Calculated properties

Compound; Symmetry; Case; Theory; Remark; Result
CoPd; R-3m; -; GGA-PBEsol; -; atomic volume 12.7 Å^3/atom
Cs4NaLiSb2Cl12; I4/mmm; -2% uniaxial strain along [001]; PET-OMat-S+D3(BJ) (machine-learned potential); -; atomic volume 30.1 Å^3/atom
GeMoSi; P21/m; +3% uniaxial strain along [100]; GGA-PBE; -; "largest Ge–ligand distance in the first coordination shell 3.112 Å; avg. transverse strain εT -0.654 %"
Sc2GaAlO6; R3; -1.5% biaxial strain in the (0001) plane; HSEsol; -; theoretical band gap 6.32 eV
Zr5Al2C3; R-3m; +0.5% biaxial strain in the (0001) plane; GGA-PBEsol; -; atomic volume 16.3 Å^3/atom
Cu3In7Ni4; P3m1; -; GGA-PBEsol; doubtful; N(E) within ~0.4 eV of EF 0.769 states/eV per atom
ordered Sn1.5Ge0.5C; C2221; -; MACE-MPA-0 (machine-learned potential); -; atomic volume 20.1 Å^3/atom
Cr12AsP6; P-6; -; GGA-PBE; -; net magnetic moment μ 0.00 Bohr magnetons per atom
F7FeNa2Sc; Imma; -; PBE+U; -; atomic volume 14.2 Å^3/atom
AlN2Y; R-3m; -; GGA-PBEsol; -; me* 0.31 mₑ
Ni4SiGe3; P21/m; -0.8% biaxial strain in the (010) plane; LDA; -; "largest Ni–ligand distance in the first coordination shell 2.755 Å; strain perpendicular to the (010) plane 1.036 %"
Ba2HfO6Pb; P4/mmm; +0.75% biaxial strain in the (001) plane; SCAN; -; theoretical direct band gap 1.064 eV
WMoSTe2Se; Pmn21; -; PBE+D3(BJ); -; largest Mo–ligand distance in the first coordination shell 2.720 Å
AlBiO6Sc2; R3; -; GGA-PBE; -; hole effective mass (harmonic mean over directions) 2.739 mₑ
CoNiO6Ti2; R3; +1.5% uniaxial strain along [0001]; LAK; -; net magnetic moment μ 0.50 Bohr magnetons per atom
N5TaV4; R-3m; at 8 GPa; rSCAN; -; atomic volume 8.8 Å^3/atom